Calculated properties

DFT (PBEsol) run on CuBiOTe in P4/nmm, no. 129, Pt-on-Cu substitution, 1 of 8 replaced finished: N(E) within ~0.4 eV of E_F = 0.184 states/eV per atom
PET-MAD-S 1.6 (machine-learned potential) run on Ga4Al3Zn in Cm finished: formation energy from the elements = 0.04 eV atom⁻¹
PBE+D3 run on GeSSe in Cc, no. 9, Ga-on-Ge substitution, doped with 12.5% gallium (remark: doubtful: the moment doesn't fit the electron count, so bands are partly filled on this k-mesh) finished: total spin moment m_s of the cell = 0.871 Bohr magnetons, maximum local spin moment = 0.183 Bohr magnetons
DFT (PBEsol) run on (010)-oriented Ni2GaBi surface in Pmc21, no. 26, film 12.0 angstroms in thickness finished: theoretical E_g = 0.00 eV
WC run on (11-20)-oriented CuPt-ordered GaP0.5As0.5 surface in R3m, no. 160, film 5.9 angstroms in thickness finished: electron affinity (EA) = 4.94 eV
optB88-vdW run on FeB in Pnma, (001) surface, 7.9 Å film (remark: doubtful: it includes the strain energy of another functional's geometry) finished: surface formation energy = 3.04 J/m²
PBE+D3(BJ) run on Mo4SSe5Te2 in Pm, no. 6, neutral S-on-Te antisite (site 1 of 2), periodic cell with 24 atoms finished: average outward relaxation of the first-neighbor shell around the defect = -0.051 Å, maximum displacement of a host atom from its unrelaxed position = 0.054 Å
DFT (PBEsol) run on (110)-oriented ordered Mg0.75Zn0.25O surface in P4/mmm, no. 123, film 6.3 angstroms in thickness finished: ionisation energy = 4.80 eV